DFT results

At the HSE level, hexagonal CaNi in P6_3/mmc, hexagonal shows a calculated energy band gap of 0.00 eV. According to GGA-PBEsol, tetragonal InGaAs2 in I-42d, tetragonal has a cell volume per atom of 25.3 Å^3/atom. According to r2SCAN+D4, rhombohedral In2Al3As3P2 in R3m, rhombohedral (ε_biax = +1% in the (0001) plane) (remark: without LO-TO splitting) has a highest phonon wavenumber at q = 0 (without LO–TO splitting) of 451 1/cm. According to mBEEF, Ta2Co3Ni in R-3m (remark: doubtful: the cell and its end members may not have kept one structure) has a formation energy referenced to the Fd-3m phases of TaCo2 and TaNi2 of 11.73 meV atom⁻¹. According to SCAN, cubic MgHfFe4 in F-43m, cubic has a magnetic moment per atom of 1.40 Bohr magnetons per atom. According to evGW0@r2SCAN, monoclinic Y5InN6 in P2/m, monoclinic (ε_biax = +1.6% in the (010) plane) has a calculated energy band gap of 1.22 eV. At the r2SCAN+D4 level, monoclinic In4Al2NSb5 in Pm, monoclinic (remark: doubtful: it includes the strain energy of another functional's geometry) shows a ΔH_f of -0.07 eV/atom. At the HSE level, trigonal Lu3GeS2 in P-3m1, trigonal (in the unit cell of Sc3GeS2) shows a calculated energy band gap of 0.00 eV. According to r²SCAN, monoclinic Mg2Hg4Se5S in Cm, monoclinic (+1.5% equibiaxial strain in (100), other strain components zero) has a calculated energy band gap of 0.60 eV. According to PET-OMAD-S (machine-learned potential), trigonal TaNbSi2C4 in P3m1, trigonal has a cell volume per atom of 12.2 Å^3/atom. At the AM05 level, tetragonal Ti4C5 in I4/m, tetragonal (remark: doubtful: it includes the strain energy of another functional's geometry) shows a ΔH_f of 0.02 eV/atom. According to r²SCAN, cubic Cs2ScO6Cl in Fm-3m, cubic has a ΔH_f of -0.71 eV/atom. At the r²SCAN level, monoclinic CdZn4O5 in C2/m, monoclinic (remark: doubtful) shows an orientationally averaged effective hole mass (harmonic average) of 0.808 mₑ. At the GGA-PBEsol level, rhombohedral GeSn9 in R3m, rhombohedral shows a ΔH_f of 0.02 eV/atom. At the BEEF-vdW level, NbPt2Se3Te3 in P3m1 shows a ΔH_f of -0.34 eV/atom. According to HSE, Sr2IrCuN2 in Pmmm has a calculated energy band gap of 0.00 eV. According to GGA-PBEsol, orthorhombic In3Ga2AlP6 in C222, orthorhombic has a speed of sound (longitudinal, polycrystalline) of 5.486 km s⁻¹, an aggregate shear-wave velocity V_S of 3.048 km s⁻¹ and a Θ_D (elastic) of 357.1 K. At the MACE-MPA-0 (machine-learned potential) level, monoclinic CaTa2O6 (calcium metatantalate) in C2/m, monoclinic shows a polycrystalline shear modulus in the Voigt-Reuss-Hill approximation of 52.09 GPa, an aggregate Young's modulus Y (VRH) of 132.4 GPa, an ω_max(Γ) of the simulation cell of 810.1 1/cm, a ν_VRH of 0.271, a speed of sound (longitudinal, polycrystalline) of 5.070 km s⁻¹ and an aggregate shear-wave velocity V_S of 2.842 km s⁻¹. At the r2SCAN+rVV10 level, Ba2PtO4 in Pbam shows a calculated direct band gap of 1.006 eV. At the B1WC level, monoclinic BiSb3SeTe5 in Pm, monoclinic shows a calculated direct band gap of 0.524 eV. According to r²SCAN, rhombohedral Cd3ZnSTe3 in R3m, rhombohedral has an average electron effective mass of 0.11 mₑ. According to r2SCAN+D3(BJ), rhombohedral MgHfO3 (magnesium hafnate) in R-3, rhombohedral has a calculated direct band gap of 5.644 eV. According to HSE, PrIrSi in P4/nmm has a N(E) within ~0.2 eV of E_F of 0.417 states/eV per atom, a spin polarisation of the electronic states near the Fermi level of 73.75 % and a max. atomic spin moment m_s of 2.043 μ_B. At the r²SCAN level, orthorhombic Cu2SiSe3 in Cmc2_1, orthorhombic shows an average electron effective mass of 0.13 mₑ.